Simulation summary

* BaVAs2O8 (P21/c), (110) surface, ending in Ba over O: r²SCAN+U surface energy σ 0.5 J/m²
* monoclinic C18H6F6N2O4 (P21/c, no. 14), vacancy on the F sublattice, Wyckoff position 4e at (0.33, 0.02, 0.72): DD-RSH-CAM (remark: further charges may be stable) (0/1−) thermodynamic transition level above the valence band edge 3.69 eV, (0/1−) thermodynamic transition level below the conduction band edge 1.09 eV
* M'-TaLuO4: r²SCAN with HSE06 band edges (remark: only lower bounds) p-type Fermi-level pinning energy relative to the valence band maximum 1.26 eV, n-type doping limit below the CBM 0.50 eV
* monoclinic ZnGaInO4 (P2/m, no. 10), complex formed by Al substituting for Ga and Hf substituting for In, alloy with ordered site occupancy: HSE06 complex binding energy (isolated defects minus complex) for Al_Ga^× + Hf_In^• → (Al_Ga-Hf_In)^• 0.06 eV
* orthorhombic Al5GaRh6(021) slab (Cmmm, no. 65), terminated by half a layer of Ga, with Rh beneath: r2SCAN directionally averaged tensile surface stress 2.0 N/m
* trigonal Ga2Au2AgCa(0001) slab (P-3m1, no. 164), terminated by half a layer of Ag, with AuGa beneath: r2SCAN outward displacement of the outermost Ag atoms relative to the slab centre -0.47 Å
* chalcopyrite ZnGeAs2, antisite As on the Ge sublattice: r²SCAN with HSE06 band edges ZPL for capture of a valence-band hole (initial charge state 0) 0.78 eV, reorganisation energy λ for hole capture by a centre of charge 0 0.12 eV, average vibrational quantum for hole capture by a center of charge 0 23 meV, lower bound on the Huang–Rhys factor S for hole capture in charge state 0 5.2, classical hole capture barrier from the configuration coordinate diagram (initial charge 0) 0.92 eV, peak emission energy Eem for hole capture at charge 0 (if radiative) 0.66 eV
* δ-Al3Ni2 (P-3m1, no. 164): r2SCAN dNN(Ni–Al) 2.42 Å